Formula; System; Method; Remark; Result
H-terminated Ge(100)-(2×1) (one H per dimer atom); etch step (*Ge)2(*GeH)GeH + HBr(g) → (*Ge)2GeHBr + *GeH2 (HBr breaking the Ge-Ge dimer bond), 1.28 nm² cell; HSE06-D3(BJ)//r2SCAN+rVV10 with a ωB97M-V cluster correction; not checked against measurements; "adsorption energy ΔE_ads of the unreacted species (more negative = more strongly bound) -0.17 eV; reaction energy from separated reactants to product -0.78 eV"
Cl-passivated Si(111); "reaction P(SiH3)3(g) + Cl* → P(SiH3)2* + SiH3Cl(g) (exchange with a surface group; the two bonds swap partners) at a surface Si atom, 1.15 nm² cell"; HSE06-D3(BJ)//r2SCAN+rVV10 with a ωB97M-V cluster correction; not checked against measurements; "binding energy of the reactant to the surface (negative if bound) -0.42 eV; energy of reaction ΔEr (reactants and products both separated) 0.47 eV; reaction energy from isolated reactants to adsorbed products (before desorption) 0.19 eV; desorption energy of the gaseous byproduct 0.29 eV"